{"compound": "orthorhombic AlMg10As", "space_group": "Amm2", "method": "PBEsol", "density of electronic states g(E) within roughly 0.4 eV on either side of the Fermi level [states/eV per atom]": 0.390}
{"compound": "α-quartz SiO2", "space_group": "P3221", "system": "-2.4% biaxial strain in the (0001) plane", "method": "PET-OMAD-S+D3(BJ) (machine-learned potential)", "total energy per atom referenced to zero strain [meV/atom]": 3.809, "average in-plane normal stress (+ tensile, − compressive) [GPa]": -2.176}